According to PBEsol on r²SCAN geometries, Ti on Si's site (2.1 Å into the amorphous SiO2 from the electrode's outer plane; nearest its centre are Ti at 0.0 Å, O at 1.9 Å and O at 1.9 Å) in a stack of amorphous SiO2 film with TiN(001) top and bottom electrodes and 1.7 × 10¹⁴ cm⁻² of extra oxygen (remark: atoms' shifts narrowly missed their lab check; one small model of the interface) has an initial-state Ti 2p BE shift due to the defect for the atom with the lower of 2 distinct values 2.9 Å from its center of 0.01 eV, a defect-induced chemical shift of the titanium 2p binding energy (initial state, one atom, higher-valued of 2 environments at 2.9 Å from the defect centre) of 0.09 eV, a change in initial-state Ti 2p binding energy caused by the defect at one atom 3.1 Å from its centre of -0.20 eV, a change in initial-state Si 2p binding energy caused by the defect at one atom 3.2 Å from its centre of -0.47 eV, a change in initial-state O 1s binding energy caused by the defect at one atom 3.3 Å from its centre of -0.36 eV and a change in initial-state Ti 2p binding energy caused by the defect at one atom 3.3 Å from its centre of -0.06 eV.